Task: estimate the HSE06 hybrid DFT result for the lithium zinc iridium oxide Li4ZnIrO6 (space group C2).
Answer: calculated Eg (direct) 1.90 eV and density 5.80 g cm⁻³